Within WC, InPbSb (P63mc) is found to have a bulk modulus B of 38 GPa.
PtHf2SeS3Te2 (Cm) was studied in rVV10, where its V/N equals 24.8 Å^3/atom.
RhRu (P4/nmm) was studied in PBEsol, where its basal-plane ρλ equals 3.709 10⁻¹⁶ Ω m² and its (ρλ)_c equals 5.139 10⁻¹⁶ Ω m².
Within r2SCAN+D3(BJ), Ca2GeI6 (R-3m) (remark: doubtful) is found to have a harmonic average of the effective mass of holes over crystal directions of 2.420 m_0.